## fourfold N beside Nb and Si in HfO2 at Δμ(O) = −3.35 eV
VASP (PBEsol, Makov-Payne) results
trap depth of the first electron: 0.570 eV
optical detrapping energy of the first captured electron: 1.25 eV
defect correlation energy U: 0.346 eV
E_bind: 0.926 eV